Crystal; Symmetry; Method; Remark; E_form [eV/atom]
tetragonal NaCuBi2O2S2; P-4m2, No. 115; MACE-MPA-0+D3(BJ) (machine-learned potential); -; -0.9
tetragonal intermetallic Ru2CoPt4Ag; P4/mmm, No. 123; DFT-HSE06; doubtful; 0.0
hexagonal TiRuAs (titanium ruthenium arsenide); P-62m, No. 189; OFR2; -; -0.7
monoclinic Ag2SiSe3; Cc, No. 9; DFT-r2SCAN; -; -0.3